With HSE06 (partly with r2SCAN force constants) + T-matrix and Boltzmann transport, we obtain for carbon replacing oxygen in m-hafnium oxide (3-fold O site, q = +4, relaxed to an off-site C_i–V_O-like geometry, no phonon–carrier scattering, defect density 1e20 cm⁻³, BTE-RTA at 300 K) (remark: the same calculation in r2SCAN missed its lab check on dopants that give free carriers; the defect's scattering is probably a little low; the host's anharmonic force constants fit less well than usual) an upper cutoff frequency for 50% of the cumulative phonon thermal conductivity of 2.0 THz and a mean free path below which phonons carry 50% of the heat of 32 nm. Calculations on substitutional cobalt in diamond cubic silicon (space group Fd-3m, #227) (charge state q = 0, spin S = 1/2, defect density 1×10²⁰ cm⁻³, relaxation time approximation at 300 K) with HSE06 (partly with r2SCAN force constants) + T-matrix and Boltzmann transport (remark: the same calculation in r2SCAN missed its lab check; leaves out scattering by the defect's spin or reorientation; rough, as its electronic state depends on the k-points) yield an upper cutoff frequency for 50% of the cumulative phonon thermal conductivity of 2.7 THz and a mean free path below which phonons carry 50% of the heat of 75 nm.